Formula; Symmetry; Functional; Result
hexagonal PrMgGa; P-62m; DFT (r2SCAN); "real part of the dielectric constant at a wavelength of 633 nm -2.9; optical dielectric constant (imaginary part, 633 nm) 28"
tetragonal MgCr2Pd9; P4/mmm; DFT (r2SCAN); "average net Bader charge per Mg atom 1.62 e; average net Bader charge per Cr atom 1.03 e; average net Bader charge per Pd atom -0.41 e"
Rb2AgCuCl6; I4/mmm; r2SCAN+U+rVV10; "mean Bader basin volume V_Bader of Rb 26.9 Å3; mean Bader basin volume V_Bader of Ag 15.9 Å3; mean Bader basin volume V_Bader of Cu 10.4 Å3; mean Bader basin volume V_Bader of Cl 27.6 Å3"
tetragonal Sc2RuGe2; P4/mbm; DFT (r2SCAN); "nearest-neighbour spacing d(Ge–Ge) 2.51 angstrom; nearest-neighbour Ru–Ge distance 2.56 angstrom; nearest-neighbour Sc–Ge distance 2.68 angstrom"
Sr3Ga2Ge2; Immm; DFT (r2SCAN); DOS at the Fermi level 0.26 per eV per atom
orthorhombic Ca2AgAu; Pmc21; DFT (r2SCAN); "width of the hyperbolic frequency range 0.00 eV; average imaginary part of the interband relative permittivity (800–2500 nm) 34"
monoclinic Tl3PaI2Br6; C2/m; r2SCAN+rVV10; "mean Bader basin volume V_Bader of Tl 34.4 Å3; mean Bader basin volume V_Bader of Pa 19.0 Å3; mean Bader basin volume V_Bader of I 56.7 Å3; mean Bader basin volume V_Bader of Br 38.1 Å3"
tetragonal SrLa2Au; P4mm; DFT (r2SCAN); compression modulus 26 GPa
rhombohedral Ca4Zn3Ga; R-3m; DFT (r2SCAN); "imaginary part of the dielectric constant due to interband transitions at 0.5 eV 28; imaginary part of the dielectric constant due to interband transitions at 0.75 eV 13; imaginary part of the dielectric constant due to interband transitions at 1 eV 9.8; imaginary part of the dielectric constant due to interband transitions at 1.25 eV 7.6; imaginary part of the dielectric constant due to interband transitions at 1.5 eV 7.0; imaginary part of the dielectric constant due to interband transitions at 2 eV 10"
monoclinic Cs3AgCu2Cl8; C2/m; r2SCAN+rVV10; effective mass of electrons along the crystallographic b axis 1.6 m_e
monoclinic TmNbO4; -; DFT (r2SCAN); "Pugh's ratio B/G 2.45; longitudinal wave velocity 5.77 km s⁻¹; shear wave velocity 2.97 km s⁻¹; average sound speed v_avg 3.32 km s⁻¹; Debye temperature TD 434 K; minimum lattice thermal conductivity 1.3 W m⁻¹ K⁻¹"
CsAgAu2Se2; C2/m; r2SCAN+rVV10; "computed minimum vertical gap between the valence and conduction bands 1.89 eV; computed band gap including spin-orbit coupling 1.55 eV"
Ni4Au2Sn7; C2/m; DFT (r2SCAN); "mean Bader basin volume V_Bader of Ni 14.1 Å3; mean Bader basin volume V_Bader of Au 23.9 Å3; mean Bader basin volume V_Bader of Sn 21.0 Å3"
hexagonal CaAg3Ga2; P6/mmm; DFT (r2SCAN); volume 19.8 A^3/atom
tetragonal ScPd6Tl; P4/mmm; DFT (r2SCAN); "mean Bader basin volume V_Bader of Sc 9.9 Å3; mean Bader basin volume V_Bader of Pd 17.0 Å3; mean Bader basin volume V_Bader of Tl 17.2 Å3"
monoclinic Hf3MoB4; Pm; DFT (r2SCAN); "R(450 nm) 47 %; R(550 nm) 49 %; R(633 nm) 47 %; R(650 nm) 47 %"